| formula | symmetry | case | functional | remark | result |
|---|---|---|---|---|---|
| Ag9Cu | C2/m | - | HISS | - | electronic DOS in a window of about ±0.2 eV centered on the Fermi energy 0.224 states/eV per atom |
| Ca4 Cl6 O1 | No. 186 | sulfur atom occupying an oxygen lattice site, substituted fraction x = 1/4 | r²SCAN | - | a 9.204 Å; length of lattice vector c 6.874 Å; average nearest-neighbor distance at the 4-coordinate dopant site 2.556 Å; volume change per atom 3.688 % |
| Ag3 Se4 V1 | No. 215 | neutral vanadium vacancy, 32 atoms per supercell | PBEsol+DMFT | - | largest persistent d-electron local moment in the paramagnet 0.075 μ_B; maximum equal-time d-shell moment 1.748 μ_B |
| 2H-YCuO2 | No. 194 | bromine atom occupying an oxygen lattice site, substituted fraction x = 1/16 | SevenNet-0 (machine-learned potential) | - | substitutional energy 2.81 eV |
| C8 Si7 Sn1 | No. 160 | phosphorus atom occupying a silicon lattice site (site 3 of 7), doped with 4.76% phosphorus | r²SCAN | - | a 3.136 Å; length of lattice vector c 61.88 Å; average nearest-neighbor distance at the 4-coordinate dopant site 1.836 Å; volume change per atom -0.248 % |
| Ag2 Cu3 | No. 129 | (101) facet, 11.3 Å thick layer | HSE | - | calculated E_gap 0.00 eV |
| Pt3 Zn2 | No. 123 | (110) facet, 4.0 Å thick layer | DFT-LDA | - | electronic DOS in a window of about ±0.2 eV centered on the Fermi energy 0.607 states/eV per atom |
| As3 Y5 | No. 193 | hafnium atom occupying an yttrium lattice site (15-fold site), substituted fraction x = 1/20 | r²SCAN | - | substitutional energy 1.28 eV |
| Be2 Hg1 S4 Zn1 | No. 8 | neutral sulfur vacancy (next to 1 Be, 2 Hg and 1 Zn), 32 atoms per supercell | HSE | - | calculated largest gap near EF 3.097 eV; calculated HOMO-LUMO energy gap ΔEHL 3.097 eV |
| CuInHf2O6 | R3 | neutral Hf interstitial, 70-atom cell, from the pure elements | PET-OMat-S+D3(BJ) (machine-learned potential) | - | defect formation energy 0.04 eV |
| NaMg2AlS4 | I-42m | In substituting for Al, 1 in 8 | GGA-PBEsol | - | calculated largest gap near EF 3.147 eV; calculated HOMO-LUMO energy gap ΔEHL 3.147 eV |
| K1 O6 Sc1 Ti2 | No. 15 | calcium atom occupying a scandium lattice site, substituted fraction x = 1/4 | r2SCAN0 | doubtful | calculated largest gap near EF 3.040 eV |
| Al1 Ca1 Pt1 | No. 62 | (100) facet, 14.2 Å thick layer | HSE | - | calculated E_gap 0.00 eV |
| Ca1 Cu1 La1 Pd1 | No. 6 | - | HSE | - | mean atomic volume 25.2 Å^3/atom |
| O3 Rb1 V1 | No. 57 | (010) facet, 5.7 Å thick layer | r²SCAN | - | γ_surf 0.26 J/m^2 |
| Ag1 Cr1 S4 Ti1 | No. 10 | magnesium atom occupying a silver lattice site (site 1 of 2), substituted fraction x = 1/4 | HSE | - | calculated largest gap near EF 0.218 eV; calculated HOMO-LUMO energy gap ΔEHL 0.000 eV; net spin magnetic moment per cell 13 μ_B; largest local magnetic moment (spin contribution) 2.934 μ_B |
| Al6 Nb1 Rh3 W2 | No. 65 | - | GGA-PBEsol | - | B0 190 GPa |
| Co2 Fe11 Ni1 Pt2 | No. 25 | neutral cobalt vacancy (site 1 of 2), vs. pure elements, 32 atoms/cell | GGA-PBEsol | - | defect formation energy 1.57 eV |
| TiPdSi | Pnma | (010) surface, 7.5 Å film | TASK | - | work function Φ 4.07 eV |
| chalcopyrite ZnGeP2 | - | ruthenium atom occupying a zinc lattice site, substituted fraction x = 1/8 | r²SCAN | - | a 5.463 Å; length of lattice vector c 10.62 Å; average nearest-neighbor distance at the 4-coordinate dopant site 2.245 Å; volume change per atom -0.291 % |
| Cd1 Cu2 S2 Se2 Si1 | No. 42 | (110) facet, 13.9 Å thick layer | HISS | doubtful: it includes the strain energy of another functional's geometry | γ_surf 0.69 J/m^2 |
| Bi4 Cd1 Ga4 S1 | No. 8 | neutral bismuth vacancy (site 3 of 4), vs. pure elements, 30 atoms/cell | PET-OMat-S (machine-learned potential) | - | defect formation energy 1.50 eV |
| Co1 Pd2 | No. 71 | (001) facet, 16.2 Å thick layer | GGA-PBEsol | - | work function Φ 4.74 eV |
| Cd5 Se2 Te4 Zn1 | No. 156 | arsenic atom occupying a tellurium lattice site (site 2 of 4), substituted fraction x = 1/16 | DFT-LDA | - | calculated HOMO-LUMO energy gap ΔEHL 0.000 eV |